[DFT (LDA)] MgNa2SiSe4 in I-42m, on the lattice of MgAg2SiSe4: theoretical band gap = 1.84 eV
[DFT (PBEsol)] AlCr in P4/nmm, #129: average volume per atom = 12.8 Å^3/atom
[MS-PBEl] Co3LiC in Pm-3m, #221 (remark: doubtful): formation energy from the elements = 0.09 eV atom⁻¹
[MACE-MPA-0 (machine-learned potential)] Cd2GeSe4 in Ama2: VRH shear modulus G = 9.10 GPa, Hill Young's modulus E_H = 24.09 GPa, maximum phonon frequency at Γ (simulation cell) = 249.2 cm^-1, energy per atom referenced to the I-42m atomic arrangement = 81.45 meV per atom, Poisson's ratio (Voigt–Reuss–Hill average) = 0.323, aggregate compressional wave velocity V_P = 2.641 km s⁻¹
[MS-PBEl] SnIn6Sr2 in P-3m1, #164: formation energy from the elements = -0.37 eV atom⁻¹
[TPSS] Mg2Ir2Ga3 in C2/m, +2.4% biaxial strain in the (001) plane: theoretical band gap = 0.00 eV
[DFT (PBEsol)] Cu2AgCl4 in P-42m, #111, under 2 GPa pressure: average volume per atom = 21.0 Å^3/atom
[HISS] CdSnSeTe in R3m, #160, constrained to the SnGeSeTe lattice: theoretical band gap = 0.00 eV